Simulation summary

Crystal, Symmetry, Functional, Bulk modulus [GPa]
HfO(SO4), Pnma, DFT (r2SCAN), 113
Sr2La2CoW2O12, R-3m, r2SCAN+U, 130